Computed values

* S at a regular Si–Si bond near the interface of SiO2 on Si0.5Ge0.5(001) held at the Si lattice constant by strain, d_int = 1.6 Å (in Si0.5Ge0.5, from interface #1): HISS (remark: one site in one model; shallow levels aren't counted) sole stable charge state within the Si0.5Ge0.5 band gap 0.00 e
* Si dangling bond (backed by one Ge, one O and one Si) with added NH2 near the interface of HfO2/SiO2 on Si0.5Ge0.5(001) strained to Si, 0.6 Å into Si0.5Ge0.5 from interface 1 (top (001) face of Si0.5Ge0.5, in contact with SiO2): HISS (remark: one site in one model; shallow levels aren't counted; a lower structure may be missing) sole stable charge state within the Si0.5Ge0.5 band gap 0.00 e